Computed values

rock-salt TiC
functional: r2SCAN
near-Fermi-level density of states (DOS, window half-width ≈ 0.2 eV): 0.127 states/eV per atom
G_Hill: 194.2 GPa
VRH Young's modulus: 467.4 GPa
second-order elastic constant C11: 531.4 GPa
second-order elastic constant C12: 128.0 GPa
second-order elastic constant C44: 189.4 GPa
experiment: shear modulus = 188 GPa (isotropic average), Young's modulus = 450 GPa (fcc), C11 = 513 GPa (single crystal, 298 K), C12 = 113 GPa (cubic, single crystal, 298 K), C44 = 175 GPa (NaCl structure)

Sn5SSe2Te2 (space group Imm2), +2% biaxial strain in the (100) plane
functional: PBE
mean atomic volume: 31 Å3/atom